First-principles data

| crystal | symmetry | system | functional | remark | result |
|---|---|---|---|---|---|
| the gas-phase dissociative electron attachment e⁻ + Nb(O)H(OiPr)2 → NbO(OiPr)2 + H⁻ | - | - | B2GP-PLYP-D3(BJ)//ωB97X-D3(BJ) | not checked against measurements | thermochemical threshold energy at 0 K 2.63 eV |
| an O vacancy with added 2 H near the interface of amorphous SiO2 on β-Ga2O3(-201) | - | 1.0 Å into the β-Ga2O3 from interface 1 | HSE06 hybrid DFT | one site in one model; not checked against measurements | binding energy (positive if bound) relative to 2 free H atoms (charge 0 before and after) 5.90 eV; binding energy (positive if bound) relative to 2 free H atoms (Fermi level at the CBM of β-Ga2O3) 5.90 eV |
| amorphous In-Ga-Zn oxide (In:Ga:Zn = 2:3:1) | - | O atom (bonded to 3 In and 1 Ga; to 2 In and 1 Ga without the defect; 3.55 Å from the defect) at interstitial H (charge -1; as a hydroxyl; nearest metals Ga at 2.3 Å, In at 2.8 Å, In at 2.8 Å, In at 2.9 Å and Ga at 2.9 Å) | LAK on r2SCAN geometries | such values missed their lab check; a learned potential made the glass; metals trap two of the electrons, and in HSE06 such forms are almost never as stable as charge +1; includes a lasting rearrangement of the glass | quadrupole coupling C_Q of ¹⁷O 1.79 MHz |
| amorphous In-Ga-Zn oxide (In:Ga:Zn = 5:1:3) | - | In atom (bonded to 5 O; 3.72 Å from the defect) at an O vacancy (charge 0; the missing O was bonded to 4 In; nearest metals In at 1.8 Å, In at 1.9 Å, In at 1.9 Å, In at 3.6 Å and In at 3.7 Å) | r2SCAN meta-GGA | not checked against measurements; a learned potential made the glass; with the core hole its sign may differ | initial-state In 1s binding-energy shift (relative to its element's mean in the defect-free film) 0.34 eV; initial-state In 1s binding-energy shift (relative to the same atom without the defect) 0.01 eV |
| RuCp2 adsorbed on β-Si3N4(10-10) with 4.5 NH2 and 4.5 NH per nm² | - | molecularly adsorbed at 0.76 per nm² | r2SCAN+rVV10 | - | deformation energy of the surface 0.05 eV; deformation energy of the adsorbate 0.01 eV; interaction energy of the deformed adsorbate and surface -0.91 eV; nonlocal dispersion term of the adsorption energy -0.60 eV |
| fourth TS on the aqueous pathway for HF₂⁻-induced Si–O bond cleavage in the SiF₃–OSi(OH)₃ cluster representing SiO₂ | - | 1 further explicit water, etchant at 1 mol/L, associative path; at this point: Si-O breaks | B3LYP-D4/C-PCM | - | Si-O distance (bond to the leaving group) 3.046 Å; magnitude of the imaginary frequency 46 cm-1 |
| RuSi | Pm-3m | Cd migration by the vacancy mechanism, on Ru's site, paired with a vacancy of Ru | PBEsol on r2SCAN geometries | not checked against measurements; activation energies built on it missed their lab check | migration barrier (in all three dimensions) 3.63 eV; top of the highest hop in which the guest moves (above the lowest guest-vacancy pair) 3.76 eV |
| RhCl₃·(CH₃)₂NNH₂ adduct preceding gas-phase protolysis to Rh(CH₃N(CH₃)NH)Cl₂ and HCl | - | spin singlet | ωB97X-D3(BJ) | - | total Hirshfeld charge on the first reactant's atoms -0.59 e |